Formula, Space group, System, Method, Remark, "Transverse orbital magnetoresistance Δρ/ρ (averaged over three axes, with field times mean free path at 100 T nm) [%]", "Transverse orbital magnetoresistance Δρ/ρ (averaged over three axes, with field times mean free path at 1000 T nm) [%]", "Longitudinal orbital magnetoresistance Δρ/ρ (averaged over three axes, with field times mean free path at 100 T nm) [%]", "Longitudinal orbital magnetoresistance Δρ/ρ (averaged over three axes, with field times mean free path at 1000 T nm) [%]"
B20 RhSi, P213, r2SCAN-relaxed structure, r2SCAN + spin-orbit coupling + Boltzmann transport with a constant mean free path, not checked against measurements, 2.1, 67, 0.32, 3.9
ScRh3C, Pm-3m, r2SCAN structure, PBEsol + Boltzmann transport with a constant mean free path, "not checked against measurements; its Fermi surface is small, so slight doping could change this greatly", 3.7, 120, 1.1, 11
NbPbS2, P63/mmc, r2SCAN-relaxed structure, PBEsol + Boltzmann transport with a constant mean free path, not checked against measurements, 1.0, 19, 0.51, 5.3
KAu4Sn6, Fddd, "r2SCAN structure, axes a < b < c", HSE06 + Boltzmann transport with a constant mean free path, not checked against measurements, 7.3, 130, 4.0, 39
tetragonal ZrAl3, -, r2SCAN-relaxed structure, r2SCAN + spin-orbit coupling + Boltzmann transport with a constant mean free path, not checked against measurements, 1.2, 41, 0.55, 20
lacunar spinel Nb4GaS8, -, r2SCAN-relaxed structure, LAK + Boltzmann transport with a constant mean free path, not checked against measurements, 0.82, 30, 0.14, 1.9
Lu7Te, Cmcm, "r2SCAN structure, axes a < b < c", r2SCAN + Boltzmann transport with a constant mean free path, "not checked against measurements; a lower, magnetic state may exist", 1.7, 55, 0.51, 8.4
In6Au4K, P-6m2, r2SCAN-relaxed structure, HSE06 + Boltzmann transport with a constant mean free path, not checked against measurements, 4.1, 84, 1.5, 23